Simulation summary

[rev-vdW-DF2] dissociation of cyclo[CH(O)CHCH₂CH₂CHCH]* into chd* and O* on the Ir(100) surface, chd: 1,3-cyclohexadiene (remark: this method missed its lab check): barrier height from the adsorbed reactant to the transition state = 0.91 eV
[ωB97M-V//ωB97X-D3(BJ)] gas-phase dissociative electron attachment e⁻ + WO2(NEt2)2 → WO(NEt2)2 + O⁻ (remark: not checked against measurements): minimum energy thermochemically required for the reaction at 0 K = 5.60 eV
[HSE06-D3(BJ)//r2SCAN+rVV10 with a CCSD(T) cluster correction] SiO₂(101) surface in the α-cristobalite phase with a silanol number of 4.9 OH/nm² (single silanols), etch step (*NH)SiF3 + HCl(g) → *NH2 + SiClF3(g) (HCl breaking the last Si-N back bond), cell area 1.63 nm² (remark: not checked against measurements; the reference surface relaxed to a lower form): adsorption energy ΔE_ads of the unreacted species (more negative = more strongly bound) = -0.39 eV, net energy change from isolated reactants to isolated products = 0.08 eV, ΔE_rxn from isolated reactants to adsorbed products (before desorption) = -0.22 eV, desorption energy E_des of the volatile product = 0.31 eV
[rev-vdW-DF2] bare GaN(10-10), ordered monolayer of the thiol C4H10S (R-SH → RS* + H*, R = butyl, H* on a surface anion) (remark: not checked against measurements; a small difference, which magnifies errors): grafting energy per additional molecule between grafting densities of 2.43 and 3.04 nm⁻² (negative = favourable) = -3.0 eV, grafting energy per additional molecule between grafting densities of 3.04 and 4.06 nm⁻² (negative = favourable) = -2.8 eV
[r2SCAN on r2SCAN+rVV10 geometries] bare monoclinic ZrO2(-111), O atom (bonded to H and O, and to Zr of the surface; donating an H bond to O) of intact adsorbed H2O2, coverage 0.75 per nm² (remark: at best metastable, as a reacted form is lower; less sure, as electrons probably drifted into a level that the hole pulls down): O Bader charge (core-hole state, incl. hole charge) = -0.44 e, adsorbate Bader electron gain in the core-hole state (overstates charge transfer) = 0.30
[r2SCAN ΔSCF] amorphous Ga-Zn oxide (Ga:Zn = 1:2), O atom (neighbours Ga at 1.86 Å (which has 4 O), Ga at 1.91 Å (5 O), Zn at 1.94 Å (4 O)), defect-free, quenched sample 6 (remark: not checked against measurements; a learned potential made the glass): core-electron binding energy shift ΔCEBE of O 1s from the O mean in the defect-free film = 0.08 eV
[harmonic transition-state theory on RPBE//rev-vdW-DF2] CH₃N(CH₃)CH₂CHN(CH₃)CH₃(ads) → CH₃N(CH₃)CHCH₂(ads) + N(CH₃)₂(ads) on NiSi(010) (Ni–Si termination, axis order b < a < c): log10 of the forward rate constant in s⁻¹ at 200 °C = 1.7, log10 of the forward rate constant in s⁻¹ at 300 °C = 3.9, log10 of the forward rate constant in s⁻¹ at 400 °C = 5.5, log10 of the reverse rate coefficient in s⁻¹ per surface site at 300 °C, for unit coverages of the reacting species = -6.4
[rev-vdW-DF2] CH₂OH* on tmm-precovered Ru(10-15) (2.2 tmm/nm²), 1.35 nm² cell, tmm: trimethylenemethane (remark: the layer rearranges into a lower form than its reference; the search may have missed a lower arrangement of the layer): sum of net atomic Bader charges over the adsorbate = -0.26 e, change in work function due to adsorption = 0.03 eV, highest-frequency harmonic mode of the adsorbate = 3382 cm⁻¹
[RPBE//rev-vdW-DF2] dissociation of adsorbed N₂H₄ into 2 NH₂* on Rh(111) precovered with 1.9 EtCp nm⁻², supercell area of 1.57 nm² (remark: any barrier to entering the layer is left out): ETS relative to the gas-phase reactant = 0.28 eV
[HISS] V_O defect in amorphous In-Ga oxide, In/Ga = 1/5, sample #5 (180 atoms), Fermi level at the CBM, relative to ½O₂ (remark: a learned potential made the glass; not checked against measurements): formation energy E^f[X^q] of the lowest-energy site, q = +2 = 3.79 eV
[HSE06] zinc-blende GaSb (F-43m), Zn on Ga's site next to a vacancy of Sb, in its lowest form at each charge (remark: a charge isn't stable at this strain; not checked against measurements): defect level E(+2/0) − Ev, hydrostatic strain with ΔV/V₀ = -1.5% = -0.005 eV, (+2/0) transition level above the valence band maximum under -2% biaxial (001) in-plane strain, for the lowest-energy orientation = -0.215 eV, defect level E(+2/0) − Ev in the most stable orientation, uniaxially stressed along [110] to -1% strain = -0.035 eV
[CCSD(T)//ωB97X-D3(BJ)] gas-phase dissociative electron attachment e⁻ + SiCl2(OSiMe3) → SiCl2⁻ + OSiMe3 (remark: not checked against measurements): minimum energy thermochemically required for the reaction at 0 K = 2.78 eV
[RPBE-D3//r2SCAN+rVV10] BCl₃ on the bare surface of amorphous HfO₂, coverage 0.84 per nm², reacted: split into BCl2 (on Hf and O) and Cl (on Hf), 1 B-Cl bond opened (remark: not checked against measurements; one small patch, and a learned potential made the glass; other products may be lower): reactive adsorption energy relative to the gas-phase molecule (negative = exothermic) = -2.71 eV
[HSE06-D3(BJ)//r2SCAN+rVV10] amorphous Si₂N₂O surface with 1.7 NH₂/nm², 3.4 OH/nm² and 3.4 NH/nm², etch step (*NH)2(*O)SiF + HF(g) + HF(g) → (*NH)(*O)SiF2 + *NH2 + HF(g) (HF breaking the Si-N back bond, with a second HF as the proton's relay), at the Si initially coordinated to one F (1.59 Å), one O (1.64 Å) and two N (1.69, 1.71 Å), cleavage of its 1.71 Å bond, 1.18 nm² surface cell (remark: r2SCAN+rVV10 missed its lab check on barriers; a higher saddle may lie on the way; its edge-sharing tetrahedra may be unusually reactive; one patch of a glass that a learned potential made; one site of one small amorphous model; the saddle covers only a later part of the step; the saddle covers only part of the step; the surface is metastable, as it has a lower form): E(TS) − E(separated reactants) = -0.69 eV, activation energy of the reverse reaction starting from the adsorbed products = 0.81 eV
[r2SCAN+rVV10//rev-vdW-DF2] *H₂O + *I → *HI + *OH on ZrAl₃(110) (D0₂₃, Al-terminated) (remark: the same calculation in rev-vdW-DF2 missed its lab check): ΔE‡ from the separately adsorbed reactants = 0.87 eV
[ωB97M-V/C-PCM//B3LYP-D4 with no outer waters] exchange reaction C₂H₂O₄ + [WO₂(C₂HO₄)(C₂O₄)(H₂O)]⁻ ⇌ H₂O + [WO(C₂HO₄)(C₂O₄)₂(H₂O)]⁻ in aq. solution, ligand, in any protonation state: oxalate (remark: not checked against measurements, and ωB97M-V/SMD's mean absolute error on binding constants is 9.3 log units): decimal logarithm of the equilibrium constant K at 25 °C = -3.2